{"formula": "TiHfNbIr intermetallic", "sg": "No. 216", "xc": "PBEsol+SOC", "near-Fermi-level density of states (DOS, window half-width ≈ 0.2 eV) [states/eV per atom]": 1.084, "average band velocity magnitude at EF [10⁵ m/s]": 3.629}
{"formula": "LiSb₃O₄F₂", "sg": "No. 38", "xc": "HSE06 hybrid DFT", "calculated min. direct gap [eV]": 3.555}
{"formula": "Ga5P4Sb", "sg": "R3m", "case": "at 6 GPa", "xc": "SG4", "calculated electronic band gap [eV]": 0.0}
{"formula": "HfRuCuSi2", "sg": "I-4m2", "case": "+2.25% biaxial strain in the (001) plane", "xc": "r2SCAN meta-GGA", "lattice strain perpendicular to the (001) planes [%]": -2.159}